Simulation summary

amorphous InGaZnO4, O atom (neighbours Zn at 2.01 Å (which has 5 O), In at 2.08 Å (5 O), In at 2.16 Å (5 O), Ga at 2.16 Å (4 O); 2.57 Å from the defect) at an O vacancy holding one H (charge +1; as H on metal; the missing O was bonded to 1 In, 2 Ga and 1 Zn; nearest metals Ga at 1.9 Å, Zn at 2.1 Å, In at 2.3 Å, Ga at 2.5 Å and Ga at 2.9 Å) by r²SCAN ΔSCF (remark: not checked against measurements; a learned potential made the glass; without the cell's charged background, about 0.2 eV higher per unit of positive charge) -> core-level O 1s binding-energy shift (relative to its element's mean in the defect-free film) -0.13 eV
α-cristobalite SiO2(101) with 4.9 single silanols per nm², O atom (in Cl3H3HfO4Ta; bonded to H and Ta; donating an H bond to O) of the adsorbed product of the step Ta-O-H* + HfCl4 → Ta-O-HfCl3* + HCl (earlier: TaCl5 binds at O-H and loses Cl as HCl, then H2O replaces the grafted group's Cl with OH, releasing HCl (four times)), coverage 0.61 per nm² by HSE06 ΔSCF on r²SCAN+rVV10 geometries (remark: not checked against measurements; the product may have lower forms) -> core-level O 1s binding-energy shift (relative to O bonded to 2 H in gaseous H2O) -2.39 eV
SiO$_{2}$-on-silicon system with (110) substrate orientation, O atom (bonded to 2 Si at 1.59 to 1.72 Å with an angle of 130°; 2.3 Å from the defect's centre; 1.2 Å into the amorphous SiO2 from the interface) at interstitial H (charge -1; 0.1 Å into the Si from the interface) in a stack by HSE06 ΔSCF (remark: atoms' shifts narrowly missed their lab check; one small model of the interface) -> core-level O 1s binding-energy shift (relative to the mean line inside the amorphous SiO2 without the defect) -2.33 eV
monoclinic ZrO2 [P21/c], Pd on Zr's site, charge -2, atom: O with 3 Zr at 2.04 to 2.17 Å, 3.1 Å from the defect by PBEsol ΔSCF on r²SCAN geometries (remark: such values missed their lab check) -> core-level O 1s binding-energy shift (relative to the same site in the perfect crystal) -1.04 eV, core-level O 1s binding-energy shift (relative to the mean over O's sites in the perfect crystal) -0.82 eV